First-principles data

tetragonal Sc2Rh4Ir2C (I4/mmm) was studied in r²SCAN, where its average Bader charge of Sc equals 1.65 e, its average Bader charge of Rh equals -0.34 e, its average Bader charge of Ir equals -0.62 e and its average Bader charge of C equals -0.70 e.
monoclinic CaNb4Se8 (C2/m) was studied in r²SCAN, where its average Bader charge of Ca equals 1.51 e, its average Bader charge of Nb equals 1.50 e and its average Bader charge of Se equals -0.94 e.
rhombohedral Sr3WO6 (R-3) was studied in r²SCAN, where its average Bader charge of Sr equals 1.61 e, its average Bader charge of W equals 3.14 e and its average Bader charge of O equals -1.33 e.
Within r²SCAN, Nb4SnSiC2 (P-6m2) is found to have an average Bader charge of Nb of 1.32 e, an average Bader charge of Sn of -0.66 e, an average Bader charge of Si of -0.91 e and an average Bader charge of C of -1.85 e.
La4PtN2 (Cmcm) was studied in r²SCAN, where its average Bader charge of La equals 1.41 e, its average Bader charge of Pt equals -2.01 e and its average Bader charge of N equals -1.81 e.
tetragonal SrIr2SiAs (I4mm) was studied in r²SCAN, where its average Bader charge of Sr equals 1.40 e, its average Bader charge of Ir equals -1.04 e, its average Bader charge of Si equals 1.01 e and its average Bader charge of As equals -0.31 e.
Ni12Sn3Sb (P4/mmm) was studied in r²SCAN, where its average Bader charge of Ni equals -0.17 e, its average Bader charge of Sn equals 0.57 e and its average Bader charge of Sb equals 0.35 e.
Within r2SCAN+rVV10, tetragonal Cs2CuI2Br4 (I4/mmm) is found to have an average Bader charge of Cs of 0.85 e, an average Bader charge of Cu of 0.75 e, an average Bader charge of I of -0.05 e and an average Bader charge of Br of -0.59 e.
rhombohedral Ti(SO4)2 (R3) was studied in r²SCAN, where its average Bader charge of Ti equals 2.45 e, its average Bader charge of S equals 4.10 e and its average Bader charge of O equals -1.33 e.
Within r2SCAN+rVV10, AgICl (C2/m) is found to have an average Bader charge of Ag of 0.58 e, an average Bader charge of I of -0.04 e and an average Bader charge of Cl of -0.54 e.
orthorhombic Ti11Co4Pd9 (Cmmm) was studied in r²SCAN, where its average Bader charge of Ti equals 1.37 e, its average Bader charge of Co equals -1.13 e and its average Bader charge of Pd equals -1.17 e.
Within r²SCAN, tetragonal Mn2Fe4Ga2C (P4/mmm) is found to have an average Bader charge of Mn of 0.75 e, an average Bader charge of Fe of 0.13 e, an average Bader charge of Ga of -0.23 e and an average Bader charge of C of -1.55 e.
Within r2SCAN+rVV10, orthorhombic FrCuAmS3 (Cmcm) is found to have an average Bader charge of Fr of 0.83 e, an average Bader charge of Cu of 0.52 e, an average Bader charge of Am of 1.75 e and an average Bader charge of S of -1.03 e.
tetragonal La2RhAuC (P4/mmm) was studied in r²SCAN, where its average Bader charge of La equals 1.60 e, its average Bader charge of Rh equals -0.53 e, its average Bader charge of Au equals -1.34 e and its average Bader charge of C equals -1.34 e.
Within r²SCAN, Y6Ni2Ir (Immm) is found to have an average Bader charge of Y of 1.13 e, an average Bader charge of Ni of -1.83 e and an average Bader charge of Ir of -3.14 e.
tetragonal Ag2CuGeTe4 (I-4) was studied in r2SCAN+rVV10, where its average Bader charge of Ag equals 0.12 e, its average Bader charge of Cu equals 0.21 e, its average Bader charge of Ge equals 0.42 e and its average Bader charge of Te equals -0.22 e.